DFT results

1. BiLiSeTe [Pmn2_1, no. 31], +1% uniaxial strain along [001]: GGA-PBEsol conduction-band effective mass 0.29 m_0
2. CaCdF4 [R-3m, no. 166]: GGA-PBE conduction-band effective mass 0.56 m_0
3. NaScF4 (sodium scandium tetrafluoride) [P-6, no. 174], +2% biaxial strain in the (11-20) plane: LDA (remark: doubtful) conduction-band effective mass 7.37 m_0
4. CdPbS2 [R3m, no. 160]: SCAN conduction-band effective mass 0.72 m_0
5. BaCaHf2O6 [Imm2, no. 44]: GGA-PBEsol conduction-band effective mass 0.80 m_0
6. ferruccite (NaBF4) [Cmcm]: GGA-PBEsol conduction-band effective mass 0.63 m_0
7. AlGa2InSe6 [Cm, no. 8]: GGA-PBE conduction-band effective mass 0.16 m_0
8. S9Ta2Te2 [Fdd2, no. 43]: GGA-PBEsol conduction-band effective mass 1.16 m_0
9. Ge2In2O5 [P-3m1, no. 164]: LDA (remark: doubtful: the gap is so narrow that the bands may be inverted) conduction-band effective mass 0.14 m_0
10. GeN4Si2 [Pm, no. 6], +3% biaxial strain in the (001) plane, other dimensions held: GFN1-xTB (tight binding) conduction-band effective mass 0.74 m_0
11. CdMgO3Zn [P3m1, no. 156]: GGA-PBE conduction-band effective mass 0.21 m_0
12. AlCu2InO4 [P-3m1, no. 164]: vdW-DF-C09 conduction-band effective mass 0.48 m_0
13. O9Ta2Zn4 [P-3c1, no. 165], -1.5% biaxial strain in the (0001) plane, other dimensions held: LDA conduction-band effective mass 0.57 m_0
14. ScSi2TaO8 [I-4m2]: r²SCAN conduction-band effective mass 1.92 m_0
15. Cd6SeTe5 [P31m, no. 157], +2.4% biaxial strain in the (0001) plane, other dimensions held: PBE+D3 conduction-band effective mass 0.04 m_0
16. HfO6SiZn2 [R3, no. 146], at 4 GPa: GGA-PBEsol conduction-band effective mass 0.37 m_0
17. theta-alumina: GGA-PBEsol conduction-band effective mass 0.37 m_0
18. h-boron nitride, +1.6% uniaxial strain along [11-20], other dimensions held: GGA-PBEsol conduction-band effective mass 0.51 m_0
19. Mg2PBr [P-6m2], +4.5% shear strain between [1-100] and [11-20]: GGA-PBEsol (remark: doubtful: differences from other cells or methods may come from unequal k-meshes, smearings or other settings) conduction-band effective mass 0.23 m_0
20. cubic calcium fluoride, -0.5% biaxial strain in the (001) plane: GGA-PBEsol conduction-band effective mass 0.54 m_0
21. TiSiO4 (titanium orthosilicate) [Cmmm, no. 65]: GGA-PBEsol conduction-band effective mass 0.82 m_0
22. InN3ScY [Imm2, no. 44]: GGA-PBEsol conduction-band effective mass 0.38 m_0
23. Cd2B2O5 (cadmium pyroborate) [P-1, no. 2], +1.5% biaxial strain in the (010) plane, other dimensions held: GGA-PBE conduction-band effective mass 0.43 m_0
24. ClHgI [P-4m2, no. 115], +1.5% shear strain between [100] and [001]: PBEsol+D3 conduction-band effective mass 0.21 m_0